DFT results

r2SCAN+rVV10 with HSE06 band edges gives tantalum at the magnesium position in MgSe2Zn (P-4m2) (atomically ordered alloy, growth limit most favourable to defect formation, tantalum and magnesium chemical potentials of -0.11 and -1.5 eV, respectively, measured from the elements) (remark: not checked against measurements) an E_f(q = +2, EF = E_VBM) of -0.78 eV, an E_f(q = +1, EF = E_VBM) of 0.52 eV, an E_f(q = 0, EF = E_VBM) of 3.30 eV, an E_f(q = -1, EF = E_VBM) of 6.22 eV and a ΔHf (EF = E_VBM + Eg/2) of 1.99 eV. transition-state theory on r2SCAN+rVV10 gives the reaction Si-O + NH3 → Si-NH2 + H-O of one molecule with one Si-O bond in ZrSiO4 (amorphous) (single site picked for low TS energy, d(Si–O) = 1.67 Å, attacked Si coordination 4 O, leaving O coordination 1 Si + 2 Zr, angles to the bond at that O = 98°, 105°) (remark: not checked against measurements; a learned potential made the glass; other bonds change too; includes the molecule's move from another atom, where it may react more easily; a higher saddle may lie on the way; no tunnelling or back reaction) a log10 of the pre-exponential factor in s⁻¹ at 25 °C, including the zero-point contribution of 15.4, a log10 of the pre-exponential factor in s⁻¹ at 400 °C, including the zero-point contribution of 14.1 and a log10 of the pre-exponential factor in s⁻¹ at 900 °C, including the zero-point contribution of 13.7. DFT-r2SCAN predicts that a pair made of an interstitial copper atom and carbon at the oxygen position in alpha-quartz O2Si (total spin moment of 1 μB in the 0 charge state and 0 μB in the -1 charge state, with a metastable structure in the 0 charge state) (remark: one vibration describes it poorly; such values missed their lab check) has an electron–phonon coupling strength (Huang–Rhys factor) in charge state 0, from the geometry of charge state -1 of 30, an energy of the effective phonon mode at charge 0, 1D configuration coordinate for the 0/-1 transition of 29 meV, an electron–phonon coupling strength (Huang–Rhys factor) in charge state -1, from the geometry of charge state 0 of 34, an energy of the effective phonon mode at charge -1, 1D configuration coordinate for the 0/-1 transition of 28 meV, an emission FWHM at 0 K for electron capture in charge state 0 of 0.49 eV and a PL band width W(0 K) for hole capture by the -1 state of 0.49 eV. PBEsol ΔSCF on r2SCAN+rVV10 geometries predicts that a surface Hf atom (bonded to 6 O, and to N of the adsorbate; 1.5 Å below the adsorbate-free surface's top heavy atom) beside the adsorbed product of the step O-Ta(NtBu)(NEt2)2* + H2O → O-Ta(NtBu)(NEt2)(OH)* + HNEt2 (earlier: Ta(NtBu)(NEt2)3 binds at O-H and loses NEt2 as HNEt2) on HfO2(-111) (monoclinic, hydroxylated, 2.3 terminal OH nm⁻² + 2.3 bridging OH nm⁻²) (surface coverage 0.76 nm⁻²) (remark: its lab check passed, but had no case like this; its calibration, in a metal, may not carry over; the product may have lower forms; less sure for a transition metal in a compound) has a Hf 4f7/2 BE (vs. E_vac of the adsorbate-free surface, one-point calibration to experiment) of 20.88 eV. DFT-r2SCAN gives an O atom (neighbours Ga at 1.86 Å (which has 4 O), In at 2.09 Å (5 O), In at 2.19 Å (6 O); 2.49 Å from the defect) at interstitial H (charge -1; as H on metal; nearest metals Zn at 1.6 Å, In at 1.9 Å, Ga at 2.5 Å, Ga at 3.0 Å and Ga at 3.4 Å) in a-InGaZnO (In:Ga:Zn = 1:1:2) (remark: not checked against measurements; a learned potential made the glass; usually not the lowest form at this charge; includes a lasting rearrangement of the glass; without the cell's charged background, about 0.2 eV higher per unit of positive charge; with the core hole its sign may differ) an O 1s binding energy shift in the initial-state approximation, relative to the O mean in the pristine film of -0.40 eV and an O 1s binding energy shift in the initial-state approximation, relative to the same atom without the defect of -0.56 eV. r2SCAN+rVV10 predicts that a vacuum-separated Hf0.5Zr0.5O2 (110) slab containing 8 cation layers and constructed from the monoclinic structure (space group P21/c) (Hf and Zr occupying alternate planes, O adatoms in a peroxide configuration, 3 per side per 38 Å² surface cell) (remark: not checked against measurements) has a mean bond length of peroxide O bound to 3 cations (at the face with the lower vacuum level) of 2.26 Å and a mean Bader charge of peroxide O bound to 3 cations (at the face with the lower vacuum level) of -0.76 e. HSE06 on r2SCAN geometries gives V interstitial at the 30° Shockley partial dislocation in Si (Fd-3m) (Burgers vector 1/6⟨112⟩, line along ⟨110⟩, glide plane (111), core structure: glide set, with its core atoms paired along the line, one defect per 15.4 Å of line) (remark: the same calculation in r2SCAN missed its lab check) a defect–dislocation binding energy at EF = EV + 0.16 eV, positive for attraction of 0.15 eV and a defect–dislocation binding energy at EF = EV + 1.11 eV, positive for attraction of 0.25 eV. DFT-PBEsol predicts that a kink in the step along [1-10] on the (110) surface of Rh (Fm-3m) (unreconstructed, from the vicinal (10 11 -2) surface with kinks 10.7 Å apart and terraces 9.9 Å wide, for the Rh atom with 6 neighbours within 3.20 Å) has an outward displacement from the bulk position normal to the vicinal surface of -0.16 Å, an average relative bond-length change Δd/d_bulk of -2.9 % and an occupied d-band center relative to the Fermi level of -2.22 eV. HSE06 on r2SCAN geometries gives a Zn atom (with a share of the trapped electrons; neighbours O at 2.01, 2.04 and 2.08 Å; nearest metal Zn at 2.66 Å; 1.73 Å from the defect) at an O vacancy (charge 0; the missing O was bonded to 1 Ga and 3 Zn; nearest metals Zn at 1.7 Å, Zn at 1.7 Å, Zn at 1.9 Å, Ga at 2.1 Å and Ga at 3.3 Å) in amorphous In-Ga-Zn oxide (In:Ga:Zn = 1:3:6) (remark: such values missed their lab check; a learned potential made the glass) a ⁶⁷Zn quadrupolar coupling constant C_Q of 12.8 MHz and an EFG tensor asymmetry of 0.40. optB88-vdW//rev-vdW-DF2 gives N2H4 on CO/Ir(111) at a precoverage of 7.8 CO/nm² (slab area 1.03 × 10⁻¹⁴ cm² per cell) (remark: the same calculation in rev-vdW-DF2 missed its lab check on clean surfaces; the layer rearranges into a higher form than its reference, and a lower one may exist) an energy of adsorption (negative = exothermic) of -1.36 eV and an E_ads − E_ads(clean surface), positive if weaker of 0.29 eV. DD-PBE0 on r2SCAN geometries predicts that an Co atom inserted into amorphous WO3 (Fermi level in the centre of the gap) (remark: not checked against measurements; a learned potential made the glass) has an energetically favored charge state of 2 e. DD-PBE0 on HSE06 geometries predicts that a pair made of zirconium at the aluminum position and carbon at the aluminum position in alpha-Al2O3 (charge -1, spin 1/2, about C1 symmetry, nucleus: Al with 6 O at 1.81 to 1.97 Å, 2.68 Å from the atom with the most spin) (remark: this charge is never the stable one; the isotropic part lacks core polarization) has a ²⁷Al isotropic hyperfine coupling constant of 57.0 MHz and a ²⁷Al anisotropic hyperfine constant b (A∥ = a + 2b) of 2.89 MHz. harmonic transition-state theory on optB88-vdW//rev-vdW-DF2 gives the reaction SiHCl3* → SiHCl2* + Cl* on Si-terminated tetragonal MoSi2(112) precovered with 19.4 Mo per nm² (1.24 nm² cell) (remark: the same calculation in rev-vdW-DF2 missed its lab check on clean surfaces' barriers; the surface itself rearranges; the layer rearranges into a lower form than its reference; a pose with a barely broken bond is lower; an adsorbed state may be short-lived; no saddle was found on the path; further bonds break past the saddle) a log10 kb (s⁻¹ per site, unit coverages) at 300 °C of -17.6. HISS gives B on Si's site with added H near the interface of pseudomorphic Si0.75Ge0.25 on Si(001) (0.7 Å deep in Si0.75Ge0.25, measured from interface 1) (remark: one site in one model; the passivant doesn't stay bonded at the defect; not checked against measurements) a hydrogen binding energy (positive when bound, relative to the free atom) for a charge-conserving reaction at q = -1 of 0.18 eV. harmonic transition-state theory on optB88-vdW//rev-vdW-DF2 predicts that the reaction MoH2Cp2* → MoH2(Cp)* + (Cp)* on Mo(110) (remark: the same calculation in rev-vdW-DF2 missed its lab check on barriers; it probably has a faster way to split) has a log10 kb (s⁻¹ per site, unit coverages) at 300 °C of 7.4 and a log10 γ at 300 °C, γ = reaction probability per gas-surface collision of 0.0. HSE06 (partly with r2SCAN force constants) + T-matrix and Boltzmann transport predicts that manganese at the gallium position in beta-Ga2O3 (C2/m) (Ga_oct site, q = 0, total spin moment 4 μB per defect, 1×10²⁰ defects cm⁻³) (remark: the same calculation in r2SCAN missed its lab check; leaves out scattering by the defect's spin or reorientation; the longest shear waves are probably too slow) has a mean inverse phonon lifetime at 1 THz from the defect mass difference alone of 0.0035 ns⁻¹. DFT-PBEsol predicts that the band of the less bonded N-H stretch of hydrogen-bonded NH2 bonded to Hf and Si (one mode per cell) at the reacting site before the step N-HfCl3* + N2H4 → N-HfCl2(NHNH2)* + HCl (earlier: HfCl4 binds at N-H and loses Cl as HCl) on β-Si3N4(0001) with surface densities of 6.0 nm⁻² for NH2 and 6.0 nm⁻² for NH (computational cell 1.5 nm² in area) (remark: such values missed their lab check in r2SCAN+rVV10) has a harm. freq. of 3369 1/cm. DFT-r2SCAN predicts that NZr (Fm-3m) (relaxed shear on the (110) plane in the [1-10] direction at a fixed hydrostatic pressure of −2 GPa, stress and strain measured from equilibrium at that pressure) has an effective elastic constant of the slowest sound wave at shear strain γ = 10.5% of 85.5 GPa. DFT-r2SCAN predicts that Be-doped GaP (F-43m, 7.7×10²⁰ cm⁻³, 3.12% of Ga sites substituted) (neutral dopants arranged periodically, fixed undoped r2SCAN cell, without spin-orbit interaction) (remark: the same calculation in HSE06 missed its lab check) has an optical m* (undoped host, RBA, same hole density p) of 0.456 m_0 and an unscreened intraband plasma energy ħω_p of the dopant-free host with the Fermi level rigidly shifted to the same hole density of 1.53 eV. DFT-r2SCAN gives one impact of a neutral 25 eV He atom on uncovered W(100) substrate (incidence along the surface normal, lateral distance 1.86 Å to one W at the top and 1.99 Å to another W at the top, slab temperature 0 K) (remark: not checked against measurements; one trajectory, not a mean) a ΔE_lasting = E(relaxed slab with He) + E(whatever left it, at rest) − E(untouched slab) − E(free He) of 6.17 eV. DFT-r2SCAN gives an O atom (bonded to 1 In, 1 Ga and 2 Zn; 3.11 Å from the defect) at an O vacancy (charge +2; the missing O was bonded to 1 In, 1 Ga and 2 Zn; nearest metals Zn at 1.9 Å, Ga at 2.2 Å, In at 2.6 Å, Zn at 2.7 Å and Zn at 3.0 Å) in low-density non-crystalline InGaZnO4 (mass density 4.75 g/cm³) (remark: not checked against measurements; a learned potential made the glass; includes a lasting rearrangement of the glass; without the cell's charged background, about 0.2 eV higher per unit of positive charge; with the core hole its sign may differ) an O 1s binding energy shift in the initial-state approximation, relative to the O mean in the pristine film of -0.02 eV and an O 1s binding energy shift in the initial-state approximation, relative to the same atom without the defect of -0.35 eV. r2SCAN+rVV10 gives a single Pt adatom on Au(100) a nearest-neighbor Au distance at the lowest-energy site of 2.63 Å, a vertical distance above the outermost atom of the clean surface, at the minimum-energy site of 1.40 Å, a Bader charge q in the most favorable site of -0.16 e and a size of the adatom's Hirshfeld spin moment at its lowest-energy binding site of 0.00 Bohr magnetons. r2SCAN+rVV10 on rescaled r2SCAN geometries gives C bound to the Ru vacancy in O2Ru (P42/mnm) (remark: not checked against measurements; run without spin, though r2SCAN would give the crystal moments) a log10 of the vacancy-to-host-atom ratio at which half of the carbon is trapped at 100 °C of -59.3, a log10 of the vacancy-to-host-atom ratio at which half of the carbon is trapped at 400 °C of -33.0 and a log10 of the vacancy-to-host-atom ratio at which half of the carbon is trapped at 800 °C of -20.8. rev-vdW-DF2 gives an ordered monolayer of the phosphonic acid C12H27O3P (R-PO(OH)2 → RPO3H* + H*, R = dodecyl, H* on a surface anion) on bare AlN(10-10) (3.24 molecules per nm², 1 per cell) (remark: this kind of calculation missed its lab check; such tilts were far too large; protons moved, so the layer isn't quite the equation's product) a tilt angle of the tails relative to the surface normal of 53 °.